First-principles data

[r2SCAN meta-GGA] ordered Ga0.25Al0.75P in P-43m, substitutional W on the Ga site, chemically ordered alloy (remark: this charge state isn't settled): Bader charge on W for defect charge state q = 0 = 1.02 e